DFT results

Np2AsH2Se in P-3m1 by r²SCAN -> density of states at the Fermi level with spin-orbit coupling 0.69 per eV per atom
platinum gold antimonide Pt3AuSb8 in R-3, #148 by r²SCAN -> density of states at the Fermi level with spin-orbit coupling 0.32 per eV per atom
palladium bismuth phosphide Pd8Bi2P in Immm, #71 by r²SCAN -> density of states at the Fermi level with spin-orbit coupling 0.38 per eV per atom
silver palladium tin selenide AgPdSnSe4 in Imma, #74 by r²SCAN -> density of states at the Fermi level with spin-orbit coupling 0.34 per eV per atom
LiPaNi4 intermetallic in F-43m, #216 by r²SCAN -> density of states at the Fermi level with spin-orbit coupling 0.28 per eV per atom
TaMoIr6 intermetallic in P4/mmm, #123 by r²SCAN -> density of states at the Fermi level with spin-orbit coupling 0.48 per eV per atom
BaIr6Ga12 in R-3m by r²SCAN -> density of states at the Fermi level with spin-orbit coupling 0.28 per eV per atom
Pd2Pt9Sb in P4/mmm by r²SCAN -> density of states at the Fermi level with spin-orbit coupling 1.08 per eV per atom
ordered CoTe1.5Se0.5 in C2/m, #12 by r2SCAN+rVV10 -> density of states at the Fermi level with spin-orbit coupling 0.50 per eV per atom
NbW intermetallic in Fd-3m, #227 by r²SCAN -> density of states at the Fermi level with spin-orbit coupling 0.66 per eV per atom, SOC-corrected cohesive energy 7.03 eV atom⁻¹
lanthanum gold arsenide LaAuAs2 in Pnma, #62 by r²SCAN -> density of states at the Fermi level with spin-orbit coupling 0.13 per eV per atom
Hf2NbFe intermetallic in P4/mmm, #123 by r²SCAN -> density of states at the Fermi level with spin-orbit coupling 0.72 per eV per atom, SOC-corrected cohesive energy 5.76 eV atom⁻¹
Nb2GeSiSb2 in P-4m2, #115 by r²SCAN -> density of states at the Fermi level with spin-orbit coupling 0.17 per eV per atom
Mg2Pt2Ga3 in C2/m by r²SCAN -> density of states at the Fermi level with spin-orbit coupling 0.25 per eV per atom
ScHfAg4 intermetallic in P4/mmm, #123 by r²SCAN -> density of states at the Fermi level with spin-orbit coupling 0.28 per eV per atom
TiIr2Al8 intermetallic in Immm, #71 by r²SCAN -> density of states at the Fermi level with spin-orbit coupling 0.26 per eV per atom, SOC-corrected cohesive energy 4.84 eV atom⁻¹
MgRh4Sn3 in I4/mmm by r²SCAN -> density of states at the Fermi level with spin-orbit coupling 0.44 per eV per atom
thallium silver uranium selenide Tl2AgU2Se6 in C2/m, #12 by r2SCAN+rVV10 -> density of states at the Fermi level with spin-orbit coupling 0.17 per eV per atom
silver bismuth aluminum sulfide Ag3Bi3AlS8 in R-3m, #166 by r²SCAN -> density of states at the Fermi level with spin-orbit coupling 0.29 per eV per atom
MnGaCr2Te6 in R3 by r2SCAN+rVV10 -> density of states at the Fermi level with spin-orbit coupling 0.24 per eV per atom
platinum indium germanide PtInGe in P4/nmm, #129 by r²SCAN -> density of states at the Fermi level with spin-orbit coupling 0.34 per eV per atom
AuTe2S in P-1, #2 by r2SCAN+rVV10 -> density of states at the Fermi level with spin-orbit coupling 0.33 per eV per atom
CaAu2 intermetallic in P63/mmc, #194 by r²SCAN -> density of states at the Fermi level with spin-orbit coupling 0.33 per eV per atom
Ti4Pt5Al intermetallic in P4/mmm, #123 by r²SCAN -> density of states at the Fermi level with spin-orbit coupling 0.75 per eV per atom, SOC-corrected cohesive energy 5.70 eV atom⁻¹
rubidium plutonium hafnium telluride Rb3Pu2HfTe6 in C2/m, #12 by r2SCAN+rVV10 -> density of states at the Fermi level with spin-orbit coupling 0.65 per eV per atom
Hf6ZnIn2 intermetallic in P-62m, #189 by r²SCAN -> density of states at the Fermi level with spin-orbit coupling 0.76 per eV per atom
Sr2MgAu4In3 intermetallic in P-4m2, #115 by r²SCAN -> density of states at the Fermi level with spin-orbit coupling 0.53 per eV per atom
La6Ge2AsTe3 in C2/m by r2SCAN+rVV10 -> density of states at the Fermi level with spin-orbit coupling 0.24 per eV per atom
NiIr3 intermetallic in Imm2, #44 by r²SCAN -> density of states at the Fermi level with spin-orbit coupling 0.91 per eV per atom, SOC-corrected cohesive energy 5.90 eV atom⁻¹
Au4InGeSb2 in Fmmm by r²SCAN -> density of states at the Fermi level with spin-orbit coupling 0.46 per eV per atom
YAgAuAl intermetallic in F-43m, #216 by r²SCAN -> density of states at the Fermi level with spin-orbit coupling 0.36 per eV per atom
YHfCu10 intermetallic in Pmmm, #47 by r²SCAN -> density of states at the Fermi level with spin-orbit coupling 0.62 per eV per atom, SOC-corrected cohesive energy 4.20 eV atom⁻¹